Computed values

Formula & Symmetry & Case & Method & Result \\
\hline
Sn2Si2CGe3 & Cmm2 & +3% [001]/[010] shear strain & r²SCAN & mean distance to the nearest neighbour 2.231 Å; shortest distance from Sn to its first shell of neighbours 2.296 Å; longest distance from Sn to its first shell of neighbours 2.599 Å \\
CrAlF6 & P4/mmm & ++− spin pattern & GGA-PBEsol & mean distance to the nearest neighbour 1.823 Å \\
KNi2Se2 & I4/mmm & lattice parameters set to KNi2S2 values & GGA-PBEsol & mean distance to the nearest neighbour 2.478 Å; mean distance from the Se site to its 4 nearest neighbours 2.309 Å \\
Hf2Fe2In & P4/mbm & lattice parameters set to Ti2Fe2In values & GGA-PBEsol & mean distance to the nearest neighbour 2.457 Å; mean distance from the Hf site to its 6 nearest neighbours 2.567 Å \\
VNi3 & P63/mmc & on the lattice of VCu3 & r²SCAN & mean distance to the nearest neighbour 2.576 Å; mean distance from the Ni site to its 12 nearest neighbours 2.600 Å \\
SrIrNi & Imma & under uniaxial strain of +1.6% in the [100] direction, other dimensions fixed & r²SCAN & mean distance to the nearest neighbour 2.824 Å; shortest distance from Ni to its first shell of neighbours 2.678 Å; longest distance from Ni to its first shell of neighbours 2.686 Å \\
NbCo4Ti5 & P4/mmm & lattice parameters set to NbCo4Al5 values & GGA-PBEsol & mean distance to the nearest neighbour 2.495 Å; mean distance from the Ti site to its first shell of neighbours 2.470 Å \\
MnHgTe2 & R-3m & spins up-up-down-down & GGA-PBEsol & mean distance to the nearest neighbour 2.820 Å \\
KNaPH & P3m1 & under uniaxial strain of +3% in the [11-20] direction, other dimensions fixed & HSE & mean distance to the nearest neighbour 2.184 Å; shortest distance from Na to its first shell of neighbours 2.891 Å; longest distance from Na to its first shell of neighbours 2.928 Å \\
Nb2Co3 & I4/mmm & lattice parameters set to Nb2Ru3 values & r²SCAN & mean distance to the nearest neighbour 2.707 Å; mean distance from the Co site to its 14 nearest neighbours 2.904 Å \\
Ag5Mn2Sb & I4/mmm & on the lattice of Pd5Mn2Sb & r²SCAN & mean distance to the nearest neighbour 2.729 Å; mean distance from the Ag site to its 12 nearest neighbours 2.812 Å \\
Zr4Co3NiSi4 & I-42m & +1.5% (001) biaxial strain, out-of-plane dimension fixed & GGA-PBEsol & mean distance to the nearest neighbour 2.508 Å; shortest distance from Co to its first shell of neighbours 2.502 Å; longest distance from Co to its first shell of neighbours 2.520 Å \\